Simulation summary

Calculations on D019 Co3W (P63/mmc) (+1.2% biaxial strain in the (0001) plane) with PBEsol+DMFT yield a largest paramagnetic-state d-shell local moment at long times of 0.218 μ_B, a maximum instantaneous local moment of a d shell of 1.460 μ_B and a quasiparticle mass renormalisation of 1.495. With HSEsol, we obtain for MnSnSr (P4/nmm) a calculated VBM–CBM gap of 0.21 eV. With GGA-PBEsol, we obtain for HfPbRh (Pnma) (on the lattice of HfRhGe) a bulk modulus B_0 of 298 GPa. Calculations on Y3NiLiCuAl3 (P-62c) (+0.8% biaxial strain in the (0001) plane) with AM05 yield a near-Fermi-level density of states (DOS, window half-width ≈ 0.4 eV) of 0.801 states/eV per atom. With BLYP, we obtain for AuO2Rh (R-3m) a hole effective mass (harmonic mean over directions) of 2.219 mₑ. Calculations on C9H5N (P-1) (at 0.5 GPa) with GW (G0W0 from r²SCAN) yield a calculated E_g (direct) of 5.209 eV. Calculations on Mo2O3 (R-3c) (-1% uniaxial strain along [11-20]) with PET-MAD-S 1.6 (machine-learned potential) yield a mean atomic volume of 10.4 Å3/atom. Calculations on Lu2Cu2SrPbSe6 (Amm2) with r²SCAN yield a mean atomic volume of 23.7 Å3/atom. With r²SCAN, we obtain for Co4Fe8Ge3Pb (P-43m) a net magnetic moment μ of 1.55 μB/atom. With r²SCAN, we obtain for MoO4Zn (C2/c) a hole effective mass (harmonic mean over directions) of 1.446 mₑ. With LDA, we obtain for F8Ga2Hf (C2/m) a mean atomic volume of 13.2 Å3/atom. With PET-OMat-S+D3(BJ) (machine-learned potential), we obtain for Cd5ZnS5Se (Cm) a lowest Γ-point phonon frequency excluding acoustic modes (imaginary reported as negative) of 36.25 cm-1. With HSE, we obtain for Fe3CoNi8 (Cmmm) (+1.5% biaxial strain in the (001) plane, other dimensions held) a net magnetic moment μ of 1.49 μB/atom. Calculations on Cd3S2Se4Zn3 (Pm) (+0.8% biaxial strain in the (001) plane) with r²SCAN yield a mean atomic volume of 24.8 Å3/atom. With HSE, we obtain for CuPdSn6 (R-3) a mean atomic volume of 23.8 Å3/atom. With GW (G0W0 from r²SCAN), we obtain for Cd2Se3Te2Zn3 (R3m) a calculated E_g (direct) of 0.996 eV. Calculations on PtTi2Zr (Ama2) with MACE-MPA-0 (machine-learned potential) yield a mean atomic volume of 17.5 Å3/atom. Calculations on Zn2Hg2SeTe3 (P3m1) with AK13 yield a CBM effective mass of 0.09 mₑ. With MGGAC, we obtain for FeN3O3Br (P63mc) (at 1 GPa) (remark: doubtful) a hole effective mass (harmonic mean over directions) of 3.998 mₑ. Calculations on O2P2S2Se (C2/c) with r²SCAN-L yield a near-Fermi-level density of states (DOS, window half-width ≈ 0.4 eV) of 0.230 states/eV per atom. Calculations on Ge2SeTe (Cm) with r²SCANh yield a calculated E_g (direct) of 1.396 eV. Calculations on Al2CaSb (P4/mmm) with SevenNet-l3i5 (machine-learned potential) yield a mean atomic volume of 22.8 Å3/atom. Calculations on titanite-type CaGe2O5 (C2/c) with HSE yield a lattice parameter a of 6.585 angstrom, a b lattice parameter of 8.786 angstrom, a c-axis length of 6.906 angstrom, a ρ of 4.811 g/cm³, an average nearest-neighbor distance of 1.835 angstrom and a conventional unit cell angle β of 113.5 deg. Experiment gives CaGe2O5 (phase not stated) a density of 4.86 g/cm³. With WC, we obtain for Ba2Cs2STe2 (C2/m) a calculated E_g (direct) of 1.932 eV. Calculations on Mg2Hg2S3Se (R3m) with LDA yield a mean atomic volume of 24.1 Å3/atom. With PBEsol+DMFT, we obtain for Hf3Ir2Ru4Zr3 (P4/mmm) a largest paramagnetic-state d-shell local moment at long times of 0.085 μ_B, a maximum instantaneous local moment of a d shell of 1.472 μ_B and a quasiparticle mass renormalisation of 1.065. With GGA-PBEsol, we obtain for Nb3Si2 (P4/mbm) (+1.6% biaxial strain in the (100) plane) a calculated VBM–CBM gap of 0.00 eV. Calculations on In2O4Yb (C2/m) with GGA-PBEsol (remark: doubtful: it relaxed to a cell whose proportions differ from the given one's by over 8%; 4f levels left out) yield a hole effective mass (harmonic mean over directions) of 1.579 mₑ. Calculations on InPd7 (I4/mmm) with MACE-MPA-0 (machine-learned potential) yield a lowest Γ-point phonon frequency excluding acoustic modes (imaginary reported as negative) of 92.61 cm-1. With r²SCAN, we obtain for O7SrTi3 (P21/m) a hole effective mass (harmonic mean over directions) of 2.305 mₑ. Calculations on Ag3Au2Y3 (P-62m) with SCAN (remark: doubtful: it includes the strain energy of another functional's geometry) yield a formation energy per atom of -0.71 eV atom⁻¹. With SCAN0, we obtain for PbGe3Te4 (Pm) (remark: doubtful: the cells may differ in a second way, such as a distortion that only some of them made, so their differences needn't come from the stated change) a calculated E_g (direct) of 1.788 eV and a median optical transition energy E_med of 3.280 eV.